According to HISS, a neutral interstitial N atom in cubic La3 Sb1 (Pm-3m, no. 221) (32-atom cell) has an electronic DOS in a window of about ±0.4 eV centered on the Fermi energy of 0.919 states/eV per atom. At the MGGAC level, monoclinic Ag2 Mg4 Pd1 Si1 (C2/m, no. 12) shows an electronic DOS in a window of about ±0.4 eV centered on the Fermi energy of 0.273 states/eV per atom. At the DFT (PBEsol) level, rhombohedral Au3 Cu1 Mg4 (R-3m, no. 166) shows an electronic DOS in a window of about ±0.4 eV centered on the Fermi energy of 0.286 states/eV per atom. According to DFT (PBEsol), a neutral La vacancy (18-fold site) in LaPdNi3B (P6/mmm) (36-atom cell) has an electronic DOS in a window of about ±0.4 eV centered on the Fermi energy of 0.398 states/eV per atom. At the hybrid DFT (HSE06) level, a Zn-on-Cu substitution in hexagonal Cu3 Ti1 (P6_3/mmc, no. 194) (1 in 18) shows an electronic DOS in a window of about ±0.4 eV centered on the Fermi energy of 0.583 states/eV per atom. According to DFT (PBEsol), a Ni-on-Fe substitution (site 1 of 2) in orthorhombic Fe3 O4 (Amm2, no. 38) (1 in 18) (remark: doubtful: it relaxed to a cell whose proportions differ from the given one's by over 8%) has an electronic DOS in a window of about ±0.4 eV centered on the Fermi energy of 0.566 states/eV per atom, a DOS spin polarization near EF of 0.61 %, a total spin magnetic moment of the cell of 2.114 μ_B and a maximum local spin moment of 3.532 μ_B. At the SCAN+rVV10 level, ZrAgAl (P63/mmc) shows an electronic DOS in a window of about ±0.4 eV centered on the Fermi energy of 0.711 states/eV per atom. At the HISS level, monoclinic Cu22 Mg9 Zn2 Zr3 (Cm, no. 8) (close pair) shows an electronic DOS in a window of about ±0.4 eV centered on the Fermi energy of 0.318 states/eV per atom. At the HSE12s level, 1T-NbSe2 shows an electronic DOS in a window of about ±0.4 eV centered on the Fermi energy of 0.475 states/eV per atom. According to DFT (r2SCAN), a neutral Si antisite on the In site in cubic Cr6 In1 Si1 (Pm-3, no. 200) (32-atom cell) has an electronic DOS in a window of about ±0.4 eV centered on the Fermi energy of 0.711 states/eV per atom. At the DFT (r2SCAN) level, a Mn-on-Sc substitution in hexagonal Al3 Ga2 Pt1 Sc3 (P-62m, no. 189) (1 in 9) shows an electronic DOS in a window of about ±0.4 eV centered on the Fermi energy of 0.263 states/eV per atom, a DOS spin polarization near EF of 8.57 %, a total spin magnetic moment of the cell of 4.518 μ_B and a maximum local spin moment of 4.251 μ_B. According to DFT (PBEsol), tetragonal C3 Nb2 Ta1 (P4/nmm, no. 129) has an electronic DOS in a window of about ±0.4 eV centered on the Fermi energy of 0.338 states/eV per atom, a polycrystalline shear modulus in the Voigt-Reuss-Hill approximation of 221.8 GPa, a VRH Young's modulus of 542.9 GPa, a C11 of 605.3 GPa, a C12 of 259.1 GPa and a C13 of 120.5 GPa. According to DFT (LDA), tetragonal In1 La5 Te4 (I4/m, no. 87) has an electronic DOS in a window of about ±0.4 eV centered on the Fermi energy of 0.477 states/eV per atom. At the hybrid DFT (HSE06) level, a Sn-on-Si substitution in orthorhombic Ir2 Si1 (Pnma, no. 62) (1 in 8) shows an electronic DOS in a window of about ±0.4 eV centered on the Fermi energy of 0.327 states/eV per atom. At the MVS level, a Pd-on-Co substitution (4-fold site) in orthorhombic B2 Co5 P1 (Fmmm, no. 69) (1 in 20) shows an electronic DOS in a window of about ±0.4 eV centered on the Fermi energy of 0.843 states/eV per atom, a DOS spin polarization near EF of -59.25 %, a total spin magnetic moment of the cell of 21.88 μ_B and a maximum local spin moment of 1.351 μ_B. At the MS0 level, cubic Al12 W1 (Im-3, no. 204) (remark: doubtful) shows an electronic DOS in a window of about ±0.4 eV centered on the Fermi energy of 0.297 states/eV per atom. According to hybrid DFT (HSE06), a neutral Bi-on-La antisite (site 4 of 5) in MgLa14Bi (P4/mmm) (32-atom cell) has an electronic DOS in a window of about ±0.4 eV centered on the Fermi energy of 1.092 states/eV per atom. At the mBEEF level, a neutral Ga vacancy (next to 6 Ga and 6 Mo) in trigonal C2 Ga2 Mo3 Ti1 (P3m1, no. 156) (32-atom cell) shows an electronic DOS in a window of about ±0.4 eV centered on the Fermi energy of 0.461 states/eV per atom. At the MS-B86bl level, a neutral Ir antisite on the Ca site in orthorhombic Ca2 Ir1 O4 (Cmmm, no. 65) (28-atom cell) shows an electronic DOS in a window of about ±0.4 eV centered on the Fermi energy of 0.360 states/eV per atom. According to HISS, rhombohedral Ag2 Ca3 Zn7 (R-3m, no. 166) has an electronic DOS in a window of about ±0.4 eV centered on the Fermi energy of 0.372 states/eV per atom. According to BLYP, Si substituting for C in Sc4C2SSe (P-6m2) (1 in 8) has an electronic DOS in a window of about ±0.4 eV centered on the Fermi energy of 0.140 states/eV per atom. At the DFT (r2SCAN) level, tetragonal Ga1 Rh2 Si1 Y1 (P4/nmm, no. 129) shows an electronic DOS in a window of about ±0.4 eV centered on the Fermi energy of 0.543 states/eV per atom. According to MVS, a neutral interstitial O atom in tetragonal Fe1 Pd9 Sn2 (P4/mmm, no. 123) (24-atom cell) has an electronic DOS in a window of about ±0.4 eV centered on the Fermi energy of 0.447 states/eV per atom, a DOS spin polarization near EF of -21.40 %, a total spin magnetic moment of the cell of 8.95 μ_B and a maximum local spin moment of 3.558 μ_B. At the DFT (r2SCAN) level, a W-on-Nb substitution in rhombohedral C4 Cr1 Nb1 Ta2 (R3m, no. 160) (1 in 4) shows an electronic DOS in a window of about ±0.4 eV centered on the Fermi energy of 0.315 states/eV per atom, a DOS spin polarization near EF of 1.51 %, a total spin magnetic moment of the cell of 8.464 μ_B and a maximum local spin moment of 2.311 μ_B. At the HISS level, monoclinic Co1 Ni1 Pd1 Pt3 Si6 (Pm, no. 6) shows an electronic DOS in a window of about ±0.4 eV centered on the Fermi energy of 0.099 states/eV per atom. At the DFT (PBEsol) level, double perovskite Ba2CdReO6 shows an electronic DOS in a window of about ±0.4 eV centered on the Fermi energy of 0.441 states/eV per atom, a DOS spin polarization near EF of 49.67 % and a maximum local spin moment of 0.483 μ_B. At the DFT (PBEsol) level, a neutral La interstitial in La2RhNi3Si4 (P-4m2) (30-atom cell) shows an electronic DOS in a window of about ±0.4 eV centered on the Fermi energy of 0.487 states/eV per atom. According to DFT (r2SCAN), a F-on-N substitution (site 4 of 4) in trigonal Cr1 Mo7 N8 (P3m1, no. 156) (4.17% F) has an electronic DOS in a window of about ±0.4 eV centered on the Fermi energy of 0.380 states/eV per atom. At the DFT (r2SCAN) level, a neutral Rh vacancy (site 2 of 3) in tetragonal Ni2 Rh5 (I4/mmm, no. 139) (35-atom cell) shows an electronic DOS in a window of about ±0.4 eV centered on the Fermi energy of 1.312 states/eV per atom, a DOS spin polarization near EF of -16.35 %, a total spin magnetic moment of the cell of 12.99 μ_B and a maximum local spin moment of 0.928 μ_B. According to hybrid DFT (HSE06), tetragonal Cu1 Ir2 Zn5 (I4/mmm, no. 139) (remark: doubtful) has an electronic DOS in a window of about ±0.4 eV centered on the Fermi energy of 0.263 states/eV per atom. According to SG4, a Cd-on-In substitution (site 1 of 3) in cubic Au4 Bi1 In7 (P-43m, no. 215) (1 in 14) has an electronic DOS in a window of about ±0.4 eV centered on the Fermi energy of 0.340 states/eV per atom. According to TM, tetragonal Al3 Co2 Nb1 (P4/mmm, no. 123) has an electronic DOS in a window of about ±0.4 eV centered on the Fermi energy of 0.534 states/eV per atom.